Computed values

Task: estimate the r²SCAN + harmonic transition-state theory result for B migration by the interstitial mechanism in Nb4N3 (I4/mmm) (on the way B takes a site of N and pushes that atom out, in the slowest direction, along [001]) (remark: not checked against measurements; a lower path may have been missed).
Answer: base-10 logarithm of the diffusivity D (m²/s) at 100 °C -67.3, base-10 logarithm of the diffusivity D (m²/s) at 400 °C -39.4, base-10 logarithm of the diffusivity D (m²/s) at 800 °C -26.4, apparent activation energy of the diffusion coefficient at 400 °C 4.64 eV and log₁₀[D₀/(m² s⁻¹)] at 400 °C -4.6

Task: estimate the RPBE + harmonic transition-state theory on rescaled r²SCAN geometries and vibrations result for an extra Cl atom in amorphous Ta4N5 (mean over cells, no tunneling) (remark: not checked against measurements; a most stable site has a host atom moved to another place, and a lower one may have been missed; an unconverged hop may be higher; leaves out a cell with no converged saddle; for H in metallic glasses such barriers are mostly above the measured ones; a learned potential made the glass; may be off by several orders of magnitude).
Answer: lg(D/(m²·s⁻¹)) at 25 °C -69.9, lg(D/(m²·s⁻¹)) at 100 °C -57.2 and lg(D/(m²·s⁻¹)) at 400 °C -34.8

Q: What does PBEsol + harmonic transition-state theory on rescaled r²SCAN geometries and vibrations give for interstitial H (H_{i}) diffusion in Ti2CN (I41/amd, No. 141) (slowest axis, which lies in the (001) plane, without tunneling correction) (remark: not checked against measurements; most of the impurity would be trapped at vacancies, so a measured diffusivity would be lower)?
A: The base-10 logarithm of the diffusivity D (m²/s) at 100 °C is -11.6, the base-10 logarithm of the diffusivity D (m²/s) at 400 °C is -9.3, the base-10 logarithm of the diffusivity D (m²/s) at 800 °C is -8.2 and the log₁₀[D₀/(m² s⁻¹)] at 400 °C is -6.4.

Q: What does r²SCAN + harmonic transition-state theory give for an excess helium atom in a-Ti35Al15N50 (avg. over cells, w/o tunneling) (remark: not checked against measurements; the glass itself settled at a site, which makes this unsure; leaves out a cell with no converged saddle; for H in metallic glasses such barriers are mostly above the measured ones; a learned potential made the glass; may be off by several orders of magnitude)?
A: The lg(D/(m²·s⁻¹)) at 25 °C is -40.5, the lg(D/(m²·s⁻¹)) at 100 °C is -33.6 and the lg(D/(m²·s⁻¹)) at 400 °C is -21.6.

Task: estimate the r²SCAN+rVV10 + harmonic transition-state theory on rescaled r²SCAN geometries and vibrations result for S migration by the interstitial mechanism in Ta (Im-3m) (remark: not checked against measurements).
Answer: base-10 logarithm of the diffusivity D (m²/s) at 100 °C -23.0, base-10 logarithm of the diffusivity D (m²/s) at 400 °C -15.8, base-10 logarithm of the diffusivity D (m²/s) at 800 °C -12.4, apparent activation energy of the diffusion coefficient at 400 °C 1.21 eV and log₁₀[D₀/(m² s⁻¹)] at 400 °C -6.7

Task: estimate the PBEsol + harmonic transition-state theory on rescaled r²SCAN geometries and vibrations result for an excess oxygen atom in a-W2N (avg. over cells, w/o tunneling) (remark: not checked against measurements; a site's energy may be too low, if the glass itself settled; a cell of the glass isn't fully settled; the settled glass's own saddles weren't calculated, which makes the barrier unsure; a most stable site has a host atom moved to another place, and a lower one may have been missed; the glass itself settled at a site, which makes this unsure; one hop may have a higher saddle; for H in metallic glasses such barriers are mostly above the measured ones; a learned potential made the glass; may be off by several orders of magnitude).
Answer: lg(D/(m²·s⁻¹)) at 25 °C -57.6, lg(D/(m²·s⁻¹)) at 100 °C -47.3 and lg(D/(m²·s⁻¹)) at 400 °C -29.2

Task: estimate the RPBE + harmonic transition-state theory on rescaled r²SCAN geometries and vibrations result for interstitial Br (Br_{i}) diffusion in TaC (Fm-3m, No. 225) (resting state: Br_C + kicked-out C) (remark: not checked against measurements; the small cell strains the interstitial, raising its energy; the small cell strains the saddle, raising its energy; a lower path may have been missed; most of the impurity would be trapped at vacancies, so a measured diffusivity would be lower).
Answer: base-10 logarithm of the diffusivity D (m²/s) at 100 °C -64.9, base-10 logarithm of the diffusivity D (m²/s) at 400 °C -39.3, base-10 logarithm of the diffusivity D (m²/s) at 800 °C -27.5, apparent activation energy of the diffusion coefficient at 400 °C 4.25 eV and log₁₀[D₀/(m² s⁻¹)] at 400 °C -7.5

Task: estimate the RPBE + harmonic transition-state theory on rescaled r²SCAN geometries and vibrations result for an extra S atom in amorphous Ti35Si22N43 (mean over cells, no tunneling) (remark: not checked against measurements; a site's energy may be too low, if the glass itself settled; a most stable site has a host atom moved to another place, and a lower one may have been missed; mostly host atoms move at a saddle, so the prefactor is poor; the glass itself settled at a site, which makes this unsure; the glass itself settled at a saddle, which makes this unsure; for H in metallic glasses such barriers are mostly above the measured ones; a learned potential made the glass; may be off by several orders of magnitude).
Answer: lg(D/(m²·s⁻¹)) at 25 °C -61.3, lg(D/(m²·s⁻¹)) at 100 °C -50.4 and lg(D/(m²·s⁻¹)) at 400 °C -31.1

Task: estimate the r²SCAN + harmonic transition-state theory result for interstitial I (I_{i}) diffusion in TiSi2 (Cmcm, No. 63) (I replacing Si at rest, the Si atom expelled, D along [010] (slowest direction)) (remark: not checked against measurements; the lowest interstitial has a host atom off its site, which may take a high barrier to reach; the small cell strains the interstitial, raising its energy; the small cell strains the saddle, raising its energy; a lower path may have been missed; most of the impurity would be trapped at vacancies, so a measured diffusivity would be lower; reaching this path from the most stable site may cost more).
Answer: base-10 logarithm of the diffusivity D (m²/s) at 100 °C -51.2, base-10 logarithm of the diffusivity D (m²/s) at 400 °C -31.2, base-10 logarithm of the diffusivity D (m²/s) at 800 °C -21.9, apparent activation energy of the diffusion coefficient at 400 °C 3.32 eV and log₁₀[D₀/(m² s⁻¹)] at 400 °C -6.4

Q: What does PBEsol + harmonic transition-state theory on rescaled r²SCAN geometries and vibrations give for interstitial O (O_{i}) diffusion in NiSi2 (Fm-3m, No. 225) (remark: not checked against measurements)?
A: The base-10 logarithm of the diffusivity D (m²/s) at 100 °C is -16.5, the base-10 logarithm of the diffusivity D (m²/s) at 400 °C is -12.1, the base-10 logarithm of the diffusivity D (m²/s) at 800 °C is -10.0, the apparent activation energy of the diffusion coefficient at 400 °C is 0.73 eV and the log₁₀[D₀/(m² s⁻¹)] at 400 °C is -6.6.

Q: What does r²SCAN + harmonic transition-state theory give for an excess chlorine atom in a-W2C (avg. over cells, w/o tunneling) (remark: not checked against measurements; the glass itself settled at a saddle, which makes this unsure; a most stable site has a host atom moved to another place, and a lower one may have been missed; mostly host atoms move at a saddle, so the prefactor is poor; a site's energy may be too low, if the glass itself settled; for H in metallic glasses such barriers are mostly above the measured ones; a learned potential made the glass; may be off by several orders of magnitude)?
A: The lg(D/(m²·s⁻¹)) at 25 °C is -72.8, the lg(D/(m²·s⁻¹)) at 100 °C is -59.5 and the lg(D/(m²·s⁻¹)) at 400 °C is -36.1.

Task: estimate the PBEsol + harmonic transition-state theory on rescaled r²SCAN geometries and vibrations result for an excess argon atom in a-TiN (avg. over cells, w/o tunneling) (remark: not checked against measurements; the glass itself settled at a site, which makes this unsure; a most stable site has a host atom moved to another place, and a lower one may have been missed; mostly host atoms move at a saddle, so the prefactor is poor; leaves out a cell with no converged saddle; for H in metallic glasses such barriers are mostly above the measured ones; a learned potential made the glass; may be off by several orders of magnitude).
Answer: lg(D/(m²·s⁻¹)) at 25 °C -93.1, lg(D/(m²·s⁻¹)) at 100 °C -75.8 and lg(D/(m²·s⁻¹)) at 400 °C -45.3

Q: What does r²SCAN + harmonic transition-state theory give for an excess nitrogen atom in a-Ti37Al27C36 (avg. over cells, w/o tunneling) (remark: not checked against measurements; the glass itself settled at a site, which makes this unsure; a cell of the glass isn't fully settled; the settled glass's own saddles weren't calculated, which makes the barrier unsure; a most stable site has a host atom moved to another place, and a lower one may have been missed; for H in metallic glasses such barriers are mostly above the measured ones; a learned potential made the glass; may be off by several orders of magnitude)?
A: The lg(D/(m²·s⁻¹)) at 25 °C is -37.2, the lg(D/(m²·s⁻¹)) at 100 °C is -31.0 and the lg(D/(m²·s⁻¹)) at 400 °C is -20.1.

Task: estimate the PBEsol + harmonic transition-state theory on rescaled r²SCAN geometries and vibrations result for an excess fluorine atom in a-Ta50C25N25 (avg. over cells, w/o tunneling) (remark: not checked against measurements; a site's energy may be too low, if the glass itself settled; a most stable site has a host atom moved to another place, and a lower one may have been missed; an unconverged hop may be higher; the glass itself settled at a site, which makes this unsure; for H in metallic glasses such barriers are mostly above the measured ones; a learned potential made the glass; may be off by several orders of magnitude).
Answer: lg(D/(m²·s⁻¹)) at 25 °C -54.8, lg(D/(m²·s⁻¹)) at 100 °C -45.2 and lg(D/(m²·s⁻¹)) at 400 °C -28.1

Q: What does RPBE + harmonic transition-state theory on rescaled r²SCAN geometries and vibrations give for O migration by the interstitial mechanism in TaN (P-62m) (on the way O takes a site of N and pushes that atom out, in the slowest direction, along [001]) (remark: not checked against measurements; a lower path may have been missed)?
A: The base-10 logarithm of the diffusivity D (m²/s) at 100 °C is -65.0, the base-10 logarithm of the diffusivity D (m²/s) at 400 °C is -38.4, the base-10 logarithm of the diffusivity D (m²/s) at 800 °C is -26.0, the apparent activation energy of the diffusion coefficient at 400 °C is 4.43 eV and the log₁₀[D₀/(m² s⁻¹)] at 400 °C is -5.2.

Task: estimate the PBEsol + harmonic transition-state theory on rescaled r²SCAN geometries and vibrations result for an excess oxygen atom in a-Mo36Si18N46 (avg. over cells, w/o tunneling) (remark: not checked against measurements; the glass itself settled at a saddle, which makes this unsure; a most stable site has a host atom moved to another place, and a lower one may have been missed; for H in metallic glasses such barriers are mostly above the measured ones; a learned potential made the glass; may be off by several orders of magnitude).
Answer: lg(D/(m²·s⁻¹)) at 25 °C -57.2, lg(D/(m²·s⁻¹)) at 100 °C -47.1 and lg(D/(m²·s⁻¹)) at 400 °C -29.1